DFT results

A Bi_Sn center in Ba₂TiSnO₆ (Fm3̄m, No. 225) (site fraction 1/4) was studied in MACE-MPA-0 (machine-learned potential), where its substitution energy E_sub equals 2.5 eV.
An I_Te center in InGaSeTe (R3m, No. 160) (site fraction 1/7) was studied in PBE+D3(BJ), where its substitution energy E_sub equals 0.6 eV.
An Ag_Ti center (site 2 of 3) in ZrTi₃Si₄ (Pm, No. 6) (site fraction 1/12) was studied in PBE, where its substitution energy E_sub equals 3.1 eV.
Within PBEsol, a Sn_Al center (next to 8 Al and 4 Nb) in TiNbAl₆ (P4/mmm, No. 123) (site fraction 1/24) is found to have a substitution energy E_sub of 0.9 eV.
N substituting for O in RuO2 (P42/mnm) (1 in 16) was studied in PBE (remark: doubtful: it includes the strain energy of another functional's geometry), where its substitution energy E_sub equals 2.3 eV.
An In_Sn center in Sn₃PbSe₄ (Pm3̄m, No. 221) (site fraction 1/12) was studied in PBEsol, where its substitution energy E_sub equals 0.2 eV.
Within r²SCAN, a Sb_Sn center (site 3 of 4) in SnSi₂ (Cm, No. 8) (site fraction 1/12) is found to have a substitution energy E_sub of 0.4 eV.
A W_Ta center in half-Heusler TaRuSb (site fraction 1/8) was studied in PBEsol (remark: doubtful), where its substitution energy E_sub equals 1.9 eV.
Pb substituting for Sc (site 1 of 2) in Sc3In2N5 (C2/m) (1 in 9) was studied in LDA (remark: doubtful: it includes the strain energy of another functional's geometry), where its substitution energy E_sub equals 7.2 eV.
Within PET-OMAD-S (machine-learned potential), a Ge_Al center (site 1 of 2) in GaAl₂BSb₄ (P3m1, No. 156) (site fraction 1/8) is found to have a substitution energy E_sub of 0.6 eV.
A Pb_Ta center in TaNbC₂ (P3m1, No. 156) (site fraction 1/9) was studied in PW91 (remark: doubtful: it includes the strain energy of another functional's geometry), where its substitution energy E_sub equals 4.6 eV.
A Pb_In center (site 1 of 2) in InGa₂N₃ (P3m1, No. 156) (site fraction 1/6) was studied in MACE-MPA-0 (machine-learned potential), where its substitution energy E_sub equals 1.9 eV.